DFT results

Pb2ZrSnO6 in P4mm, No. 99 by SevenNet-l3i5 (machine-learned potential) (remark: without LO-TO splitting) => highest phonon wavenumber at q = 0 (without LO–TO splitting) 670 cm-1
ZrSeTe, sheet by HSE03 (remark: doubtful: this k-mesh is coarse for a metal) => work function 4.8 eV
ScYAl2N4 in Pm, No. 6 by PBE => conduction-band effective mass 0.91 m₀
Pd3Zn in R-3m, No. 166 by PBEsol => calculated band-gap energy 0.0 eV